Calculated properties

rev-vdW-DF2 run on hydroxylated α-cristobalite SiO2(101) (single silanols, 4.9 OH/nm²), band of the O-H stretch of hydrogen-bonded OH bonded to Si (the higher in wavenumber of 2 such; one mode per cell) at the reacting site after the step Hf-O-H* + SiCl4 → Hf-O-SiCl3* + HCl (earlier: HfCl4 binds at O-H and loses Cl as HCl, then H2O replaces the grafted group's Cl with OH, releasing HCl (three times)), computational cell 1.6 nm² in area (remark: the product may have lower forms) finished: average length of the bonds undergoing the stretching vibration = 0.989 Å
DFT (r2SCAN) run on InSb in F-43m, in tension along [100], other stresses relaxed finished: deformation energy ΔE at 1% strain in tension = 0.4 meV atom⁻¹, deformation energy ΔE at 2.5% strain in tension = 2.8 meV atom⁻¹, deformation energy ΔE at 5% strain in tension = 11.5 meV atom⁻¹, deformation energy ΔE at 7.5% strain in tension = 26.3 meV atom⁻¹, deformation energy ΔE at 10% strain in tension = 47.0 meV atom⁻¹, deformation energy ΔE at 12.5% strain in tension = 73.7 meV atom⁻¹